Computed values

With r²SCAN+rVV10, we obtain for a cobalt-for-nickel substitution (CoNi) in NiFeSb [R3m] (1 of 8 replaced) (remark: doubtful: it includes the strain energy of another functional's geometry) a ΔE_sub of 0.18 eV.
With DFT (PBE), we obtain for an antimony-for-arsenic substitution (SbAs) (site 2 of 2) in Ta4As3P [C2] (1 of 12 replaced) a ΔE_sub of 1.68 eV.